First-principles data

Task: estimate the r2SCAN+rVV10 result for Sc₅Ga₂Sb (space group I4/mcm, #140).
Answer: principal component of the electric field gradient at the antimony nucleus 2.51 10²¹ V/m², antimony quadrupole asymmetry parameter 0.00 and highest nuclear quadrupole resonance frequency of ¹²¹Sb 9.90 MHz

Q: What does r2SCAN+rVV10 give for Sc5Si2Sb2 (space group Cmce)?
A: The principal component of the electric field gradient at the antimony nucleus is -3.17 10²¹ V/m², the antimony quadrupole asymmetry parameter is 0.80 and the highest nuclear quadrupole resonance frequency of ¹²¹Sb is 11.4 MHz.